rhombohedral strontium chromium fluoride SrCrF6 [R-3m] by PBEsol+SOC -> mean density of states in a window of roughly ±0.2 eV centred on E_F 0.843 states/eV per atom, maximum site-projected spin moment 1.912 μB, maximum magnitude of the site-projected orbital moment 0.144 μB
scheelite-type yttrium orthovanadate [I4_1/a], H(O) defect, 12.5% H doping by WC -> net spin magnetization integrated over the cell 1 μB, maximum site-projected spin moment 0.874 μB